Simulation summary

Crystal; Symmetry; System; Theory; Remark; Result
HfO2; Pca21; C on O's site, on the O site with 4 Hf neighbours at a mean 2.18 Å, net spin 0 μB at charge +2 and 1 μB at charge +1, in a metastable form at charge +1; HSE06; "it has rearranged away from the named sites; such values missed their lab check"; "relaxation energy (charge +2, from the geometry of charge +1) 1.18 eV; Huang Rhys factor (charge +2, from the geometry of charge +1) 40; effective phonon energy (charge +2, along the +2/+1 configuration coordinate) 25 meV; relaxation energy (charge +1, from the geometry of charge +2) 1.10 eV; Huang Rhys factor (charge +1, from the geometry of charge +2) 36; effective phonon energy (charge +1, along the +2/+1 configuration coordinate) 25 meV"
cubic diamond (C); -; native carbon interstitial, total spin moment of 1 μB in the +1 charge state and 0 μB in the 0 charge state; HISS; "the spin is unsure; may be a broken-symmetry spin state; such values missed their lab check"; "relaxation energy (charge +1, from the geometry of charge 0) 0.13 eV; Huang Rhys factor (charge +1, from the geometry of charge 0) 1.6; effective phonon energy (charge +1, along the +1/0 configuration coordinate) 85 meV; relaxation energy (charge 0, from the geometry of charge +1) 0.18 eV; Huang Rhys factor (charge 0, from the geometry of charge +1) 2.4; effective phonon energy (charge 0, along the +1/0 configuration coordinate) 76 meV"
monoclinic ZrO2; -; substitutional iridium on the zirconium site, total spin moment of 1 μB in the -4 charge state and 0 μB in the -5 charge state; DD-r²SCAN; "it has rearranged away from the named sites; one charge is never the lowest (negative U); such values missed their lab check"; "relaxation energy (charge -4, from the geometry of charge -5) 1.07 eV; Huang Rhys factor (charge -4, from the geometry of charge -5) 36; effective phonon energy (charge -4, along the -4/-5 configuration coordinate) 24 meV; relaxation energy (charge -5, from the geometry of charge -4) 1.03 eV; Huang Rhys factor (charge -5, from the geometry of charge -4) 35; effective phonon energy (charge -5, along the -4/-5 configuration coordinate) 24 meV"
α-Al2O3; R-3c; native aluminum interstitial, total spin moment of 1 μB in the +2 charge state and 0 μB in the +1 charge state; HISS; "one charge is never the lowest (negative U); such values missed their lab check"; "relaxation energy (charge +2, from the geometry of charge +1) 2.04 eV; Huang Rhys factor (charge +2, from the geometry of charge +1) 29; effective phonon energy (charge +2, along the +2/+1 configuration coordinate) 64 meV; relaxation energy (charge +1, from the geometry of charge +2) 2.06 eV; Huang Rhys factor (charge +1, from the geometry of charge +2) 30; effective phonon energy (charge +1, along the +2/+1 configuration coordinate) 64 meV"
2H-WS2; P63/mmc; Cl on S's site, net spin 0 μB at charge +1 and 1 μB at charge 0; r2SCAN; such values missed their lab check; "relaxation energy (charge +1, from the geometry of charge 0) 0.26 eV; Huang Rhys factor (charge +1, from the geometry of charge 0) 9.5; effective phonon energy (charge +1, along the +1/0 configuration coordinate) 28 meV; effective phonon energy (charge 0, along the +1/0 configuration coordinate) 14 meV; emission width at 0 K (hole capture at charge 0) 0.21 eV"
β-Ga2O3; C2/m; substitutional sulfur on the oxygen site, 3-fold Ga-coordinated O site, mean distance 1.91 Å, total magnetic moment 0 μB for q = +2 and 1 μB for q = +1; HSE06; "a lower electronic state was found; one charge is never the lowest (negative U); such values missed their lab check"; relaxation energy (charge +2, from the geometry of charge +1) 2.71 eV
β-Si3N4; -; complex formed by substitutional boron on the silicon site and substitutional oxygen on the nitrogen site, 3-fold Si-coordinated N site, mean distance 1.73 Å, total magnetic moment 0 μB for q = 0 and 1 μB for q = -1; HSE06; "one charge is never the lowest (negative U); such values missed their lab check"; "relaxation energy (charge 0, from the geometry of charge -1) 1.44 eV; Huang Rhys factor (charge 0, from the geometry of charge -1) 18; effective phonon energy (charge 0, along the 0/-1 configuration coordinate) 74 meV; effective phonon energy (charge -1, along the 0/-1 configuration coordinate) 64 meV; emission width at 0 K (hole capture at charge -1) 0.87 eV"
zincblende SiC; -; substitutional gold on the silicon site, total spin moment of 2 μB in the +1 charge state and 3 μB in the 0 charge state; DD-r²SCAN; such values missed their lab check; "relaxation energy (charge +1, from the geometry of charge 0) 0.22 eV; Huang Rhys factor (charge +1, from the geometry of charge 0) 2.9; effective phonon energy (charge +1, along the +1/0 configuration coordinate) 60 meV; relaxation energy (charge 0, from the geometry of charge +1) 0.23 eV; Huang Rhys factor (charge 0, from the geometry of charge +1) 3.0; effective phonon energy (charge 0, along the +1/0 configuration coordinate) 64 meV"
α-quartz SiO2; P3221; vacancy of O next to a vacancy of O, net spin 1 μB at charge +3 and 0 μB at charge +2, in a metastable form at charge +2; HSE06; "one charge is never the lowest (negative U); an unsure charge correction; such values missed their lab check"; "relaxation energy (charge +3, from the geometry of charge +2) 1.83 eV; relaxation energy (charge +2, from the geometry of charge +3) 2.76 eV"
rutile GeO2; P42/mnm; Tc on Ge's site, net spin 2 μB at charge +1 and 3 μB at charge 0; HSE06; such values missed their lab check; "relaxation energy (charge +1, from the geometry of charge 0) 0.84 eV; Huang Rhys factor (charge +1, from the geometry of charge 0) 11; effective phonon energy (charge +1, along the +1/0 configuration coordinate) 67 meV; relaxation energy (charge 0, from the geometry of charge +1) 0.90 eV; Huang Rhys factor (charge 0, from the geometry of charge +1) 12; effective phonon energy (charge 0, along the +1/0 configuration coordinate) 69 meV"
Si-I; -; complex formed by a substitutional platinum dopant and interstitial carbon, total spin moment of 0 μB in the 0 charge state and 1 μB in the -1 charge state, with a metastable structure in the 0 charge state; DD-r²SCAN; "the same atoms are lower as another defect; a lower electronic state was found; such values missed their lab check"; "relaxation energy (charge 0, from the geometry of charge -1) 0.34 eV; Huang Rhys factor (charge 0, from the geometry of charge -1) 16; effective phonon energy (charge 0, along the 0/-1 configuration coordinate) 21 meV; relaxation energy (charge -1, from the geometry of charge 0) 0.32 eV; Huang Rhys factor (charge -1, from the geometry of charge 0) 15; effective phonon energy (charge -1, along the 0/-1 configuration coordinate) 22 meV"
hexagonal GaN; -; complex formed by substitutional beryllium on the gallium site and substitutional zinc on the gallium site, total spin moment of 0 μB in the 0 charge state and 1 μB in the -1 charge state; HISS; "one charge is never the lowest (negative U); a lower electronic state was found; from an extrapolated curve; such values missed their lab check"; relaxation energy (charge -1, from the geometry of charge 0) 4.29 eV
anatase TiO2; I4_1/amd; substitutional manganese on the titanium site, total spin moment of 4 μB in the -1 charge state and 5 μB in the -2 charge state; HSE06; such values missed their lab check; "relaxation energy (charge -1, from the geometry of charge -2) 1.25 eV; Huang Rhys factor (charge -1, from the geometry of charge -2) 23; effective phonon energy (charge -1, along the -1/-2 configuration coordinate) 50 meV; effective phonon energy (charge -2, along the -1/-2 configuration coordinate) 36 meV"
zinc-blende GaAs; F-43m; Fe on Ga's site, net spin 5 μB at charge 0 and 4 μB at charge -1; r2SCAN; such values missed their lab check; "relaxation energy (charge 0, from the geometry of charge -1) 0.07 eV; Huang Rhys factor (charge 0, from the geometry of charge -1) 3.0; effective phonon energy (charge 0, along the 0/-1 configuration coordinate) 19 meV; relaxation energy (charge -1, from the geometry of charge 0) 0.07 eV; Huang Rhys factor (charge -1, from the geometry of charge 0) 3.0; effective phonon energy (charge -1, along the 0/-1 configuration coordinate) 20 meV"
cubic In2O3; -; complex formed by substitutional nitrogen on the oxygen site and interstitial hydrogen, total spin moment of 1 μB in the +3 charge state and 0 μB in the +2 charge state, with a metastable structure in the +2 charge state; HISS; "it has rearranged away from the named sites; one charge is never the lowest (negative U); the pair isn't bound at some charges; such values missed their lab check"; "relaxation energy (charge +3, from the geometry of charge +2) 1.45 eV; Huang Rhys factor (charge +3, from the geometry of charge +2) 51; effective phonon energy (charge +3, along the +3/+2 configuration coordinate) 26 meV; relaxation energy (charge +2, from the geometry of charge +3) 1.63 eV; Huang Rhys factor (charge +2, from the geometry of charge +3) 49; effective phonon energy (charge +2, along the +3/+2 configuration coordinate) 31 meV"
diamond-cubic Ge; Fd-3m; N on Ge's site next to interstitial O, net spin 0 μB at charge +1 and 1 μB at charge 0; HISS; such values missed their lab check; "relaxation energy (charge +1, from the geometry of charge 0) 0.39 eV; relaxation energy (charge 0, from the geometry of charge +1) 0.43 eV"